| Crystal | Space group | Case | Method | Remark | Result |
|---|---|---|---|---|---|
| yttrium interstitial in methylated silica glass (SiCOH) with two methyls per three silicon atoms | - | charge +1, Fermi level at mid-gap, mean over cells' lowest sites | DFT (r2SCAN) | not checked against measurements; the glass is a bond-switching model | solution energy relative to bulk Y -0.67 eV; solution energy relative to an isolated Y atom -4.78 eV |
| Si$_{22}$C$_{22}$O$_{33}$H$_{66}$ supercell representing low-k OSG (SiCOH) with one terminal methyl per Si | - | one N2 molecule, at one cell's lowest site, centred 2.16 Å from the nearest atom of the undisturbed glass, closest contact N to H 2.58 Å | PBE0-D3(BJ) on r2SCAN+rVV10 geometries | not checked against measurements; the glass is a bond-switching model | incorporation energy relative to the isolated gas species (negative if bound) -0.15 eV |
| magnesium interstitial in methylated silica glass (SiCOH) with two methyls per three silicon atoms | - | charge +2, Fermi level at mid-gap, mean over cells' lowest sites | DFT (r2SCAN) | not checked against measurements; the glass is a bond-switching model | solution energy relative to bulk Mg 0.46 eV; solution energy relative to an isolated Mg atom -1.25 eV |
| C$_{96}$H$_{54}$ model of a-C:H at 36 at% H | - | one N2 molecule, at one cell's lowest site, centred 2.69 Å from the nearest atom of the undisturbed glass, closest contact N to H 2.62 Å | r2SCAN+rVV10 | not checked against measurements; the glass is a bond-switching model; for the intact gas, which may also react with the glass | incorporation energy relative to the isolated gas species (negative if bound) -0.30 eV; vibrational zero-point contribution to the solution energy E$_{sol}$ 0.02 eV |
| elemental iron | Im$\bar{3}$m | N interstitial, ferromagnetic, most stable site, N next to 6 Fe, N taken from N2 gas | r2SCAN on rescaled RPBE geometries | the same calculation in RPBE missed its lab check on heats of solution; this functional tends to overestimate metals' moments | E$_{sol}$ (no ZPE) -0.31 eV; heat of solution with the ZPE correction calculated in RPBE -0.29 eV |
| nickel monoaluminide | Pm$\bar{3}$m | Co on the Ni site, rich limits set by the pure elements or spontaneous vacancies, ignoring other compounds | RPBE on r2SCAN geometries | not checked against measurements | Co impurity formation energy in the Ni-rich limit, referenced to bulk Co 0.25 eV; Co impurity formation energy in the Al-rich limit, referenced to bulk Co -0.79 eV |
| BPSG with an atomic ratio B:P:Si = 3:2:14 (modeled as Si$_{28}$B$_{6}$P$_{4}$O$_{75}$) | - | one Kr atom, at one cell's lowest site, centred 3.02 Å from the nearest atom of the undisturbed glass, closest contact Kr to O 3.15 Å | PBE0-D3(BJ) on r2SCAN+rVV10 geometries | not checked against measurements; the glass is a bond-switching model | incorporation energy relative to the isolated gas species (negative if bound) -0.19 eV |
| cobalt interstitial in amorphous HfSiO$_{4}$ | - | charge +1, Fermi level at mid-gap, mean over cells' lowest sites | DFT (r2SCAN) | not checked against measurements; a learned potential made the glass | solution energy relative to bulk Co 1.10 eV; solution energy relative to an isolated Co atom -3.53 eV |